First-principles data

| Crystal | Case | Functional | Remark | Result |
|---|---|---|---|---|
| clean Ru(0001) | surface Ru atom (bonded to 9 Ru, and to N of the adsorbate; 0.2 Å above the adsorbate-free surface's top heavy atom) beside the adsorbed product of the step SiH3(NiPr2) → SiH3* + NiPr2*, at a coverage of 0.99/nm² | PBEsol ΔSCF on r²SCAN+rVV10 geometries | its lab check passed, but had no case like this; the product may have lower forms | E$_B$(Ru 3d5/2) (E$_F$ = 0, calibrated to one experimental line) 280.07 eV; Ru 3d5/2 chemical shift referenced to the substrate's own Ru 3d5/2 line 0.07 eV |
| clean (110) surface of RuAl | surface Ru atom (bonded to 6 Al and 4 Ru, and to O of the adsorbate; 0.1 Å above the adsorbate-free surface's top heavy atom) beside intact adsorbed SiMe3(OMe), at a coverage of 1.00/nm² | r²SCAN ΔSCF on r²SCAN+rVV10 geometries | its lab check passed, but had no case like this; its calibration, in a metal, may not carry over; at best metastable, as a reacted form is lower | E$_B$(Ru 3d5/2) (E$_F$ = 0, calibrated to one experimental line) 278.75 eV |